Simulation summary

- CoGaTi [P-62m]: DFT (r2SCAN) Bader volume averaged over Ti sites 10.1 Å3, Bader volume averaged over Co sites 15.3 Å3, Bader volume averaged over Ga sites 14.9 Å3
- KSn2MoF8 [P-1]: r2SCAN+U cell volume per atom 17 Å3/atom
- D019 Ti3In [P63/mmc]: DFT (r2SCAN) real part of the dielectric function at 633 nm -0.18, imaginary part of the relative permittivity at 633 nm 21
- Br5KMn [P-1]: r2SCAN+U+rVV10 magnetization M 0.6 Bohr magnetons per atom
- CHf2Ni2Rh4 [I4/mmm]: DFT (r2SCAN) interband imaginary permittivity ε″ at 0.5 eV 27, interband imaginary permittivity ε″ at 0.75 eV 27, interband imaginary permittivity ε″ at 1 eV 27, interband imaginary permittivity ε″ at 1.25 eV 33, interband imaginary permittivity ε″ at 1.5 eV 28, interband imaginary permittivity ε″ at 2 eV 31
- AgCaGa2Mg [I-4m2]: DFT (r2SCAN) ρ × λ (worst axis) 13.6 ×10⁻¹⁶ Ω m²
- Pt4Sn3Sr2Y [P-4m2]: DFT (r2SCAN) real part of the dielectric function at 633 nm -1.9, imaginary part of the relative permittivity at 633 nm 11
- Hf2NbRh [P4/mmm]: DFT (r2SCAN) modulus of the niobium nuclear quadrupole coupling e²Qq/h 66.2 MHz, position of the highest-frequency peak in the niobium NQR spectrum 11.0 MHz, principal component of the electric field gradient at the rhodium site -6.26 ×10²¹ V/m², η of the EFG at Rh 0.00
- TiOBr (titanium(III) oxybromide) [Pmmn]: r2SCAN+U+rVV10 CBM effective mass 2.20 mₑ
- F3K2 [Imma]: DFT (r2SCAN) cell volume per atom 19 Å3/atom
- HfMn4Sn [F-43m]: DFT (r2SCAN) magnitude of the spin contribution to the manganese magnetic moment in the presence of SOC 3.13 μB
- Al5GaPd6 [Immm]: DFT (r2SCAN) calculated bandgap 0.0 eV